First-principles data

crystal & system & theory & remark & isotropic component of the ¹⁷⁷Hf hyperfine tensor [MHz] & dipolar ¹⁷⁷Hf hyperfine coupling constant T (A∥ = a$_{iso}$ + 2T) [MHz] \\
\hline
baddeleyite-type hafnium oxide & Sn$_{\mathrm{Hf}}$–Cu$_{\mathrm{i}}$, charge +2, spin 1/2, about C1 symmetry, nucleus: Hf with 7 O at 2.05 to 2.21 Å, 2.96 Å from the atom with the most spin & PBEsol on HSE06 geometries & hardly checked against measurements for such a metal; the isotropic part lacks core polarization & -4.27 & 0.21 \\